DFT results

[r²SCAN+rVV10] SiH3(NMe2) adsorbed on fluorinated monoclinic ZrO2(001), with 7.5 bridging F per nm², molecularly adsorbed at 0.93 per nm²: surface deformation energy = 0.29 eV, E(adsorbate in adsorbed geometry) − E(relaxed free adsorbate) = 0.35 eV, interaction energy between the deformed adsorbate and the deformed surface = -1.89 eV, E_ads,nl (nonlocal dispersion part of the adsorption energy) = -0.43 eV
[r²SCAN+rVV10] SiMe2(NMe2)2 adsorbed on bare GaAs(110), coverage 0.74 per nm², intact: surface deformation energy = 0.46 eV, E(adsorbate in adsorbed geometry) − E(relaxed free adsorbate) = 0.40 eV, interaction energy between the deformed adsorbate and the deformed surface = -1.97 eV, E_ads,nl (nonlocal dispersion part of the adsorption energy) = -0.57 eV
[r²SCAN+rVV10] SF6/hydroxylated wz-ZnO(0001) with a bridging OH coverage of 5.6 nm⁻², molecularly adsorbed at 0.92 per nm² (remark: the slab has an unscreened polarization field): surface deformation energy = 0.00 eV, E(adsorbate in adsorbed geometry) − E(relaxed free adsorbate) = 0.00 eV, interaction energy between the deformed adsorbate and the deformed surface = -0.35 eV, E_ads,nl (nonlocal dispersion part of the adsorption energy) = -0.24 eV
[r²SCAN+rVV10] CO adsorbed on α-quartz SiO2(0001) with 9.7 F per nm², coverage 0.70 per nm², intact: surface deformation energy = 0.01 eV, E(adsorbate in adsorbed geometry) − E(relaxed free adsorbate) = 0.00 eV, interaction energy between the deformed adsorbate and the deformed surface = -0.16 eV, E_ads,nl (nonlocal dispersion part of the adsorption energy) = -0.08 eV, adsorption-induced change in zero-point energy = 0.02 eV, maximum harmonic frequency of the adsorbate = 2203 1/cm
[r²SCAN+rVV10] O2 on chlorine-treated α-Al2O3(0001) with 5.1/nm² terminal Cl and 5.1/nm² bridging OH, molecularly adsorbed at 0.73 per nm²: surface deformation energy = 0.00 eV, E(adsorbate in adsorbed geometry) − E(relaxed free adsorbate) = 0.00 eV, interaction energy between the deformed adsorbate and the deformed surface = -0.08 eV, E_ads,nl (nonlocal dispersion part of the adsorption energy) = -0.06 eV, adsorption-induced change in zero-point energy = 0.01 eV, maximum harmonic frequency of the adsorbate = 1624 1/cm
[r²SCAN+rVV10] adsorbed O2 on clean TaC(100), molecularly adsorbed at 0.78 per nm² (remark: at best metastable, as a reacted form is lower in r2SCAN+rVV10): surface deformation energy = 1.18 eV, E(adsorbate in adsorbed geometry) − E(relaxed free adsorbate) = 1.25 eV, interaction energy between the deformed adsorbate and the deformed surface = -5.40 eV, E_ads,nl (nonlocal dispersion part of the adsorption energy) = -0.14 eV, adsorption-induced change in zero-point energy = 0.06 eV, maximum harmonic frequency of the adsorbate = 806 1/cm